Calculated properties

extra O atom at an interstitial site near the amorphous La2O3/amorphous SiO2 interface, 2.0 Å into the amorphous SiO2 from interface 1, bonded to 1 La + 1 O + 1 Si at charge 0, bonded to 2 Si at charge -2 | HISS (remark: one site in one model; shallow levels aren't counted; includes a wider rearrangement of the stack) | preferred charge state for a Fermi level at the valence band top of amorphous La2O3: 0.00 e | stable charge state at the CBM of amorphous La2O3: -2 e